Computed values

compound & case & method & remark & formation energy [eV] \\
\hline
2H-aluminum phosphide & neutral vacant phosphorus site (Va$_{\mathrm{P}}$), 36-atom cell, P-rich & GGA-PBEsol & doubtful & 3.94 \\